We ran PET-MAD-S 1.6 (machine-learned potential) on BaSrBiF (space group P4/nmm) and found that its shear modulus (Hill average) is 13.50 GPa, its Young's modulus (Hill average) is 34.98 GPa, its elastic constant C11 is 44.64 GPa, its elastic constant C12 is 20.25 GPa, its elastic constant C13 is 19.72 GPa and its elastic constant C33 is 48.15 GPa. We ran PET-OMat-S (machine-learned potential) on orthorhombic NiCoPt2Ca2P4 (space group C222, orthorhombic) and found that its shear modulus (Hill average) is 47.71 GPa, its Young's modulus (Hill average) is 125.8 GPa, its Poisson's ratio (Hill average) is 0.318, its longitudinal speed of sound in a polycrystal is 4.882 km/s, its transverse speed of sound in a polycrystal is 2.520 km/s and its elastic Debye temperature is 335.2 K. When CdZnAl4O8 (space group F-43m) is calculated with PET-OMAD-S (machine-learned potential), the shear modulus (Hill average) is 82.26 GPa, the Young's modulus (Hill average) is 215.8 GPa, the elastic constant C11 is 259.9 GPa, the elastic constant C12 is 156.4 GPa, the elastic constant C44 is 112.2 GPa and the Poisson's ratio (Hill average) is 0.312. We ran PET-MAD-S 1.6 (machine-learned potential) on tetragonal CdSrRb2As2 (space group P-4m2, tetragonal) and found that its shear modulus (Hill average) is 13.12 GPa, its Young's modulus (Hill average) is 33.26 GPa, its elastic constant C11 is 46.30 GPa, its elastic constant C12 is 14.88 GPa, its elastic constant C13 is 14.10 GPa and its elastic constant C33 is 37.28 GPa.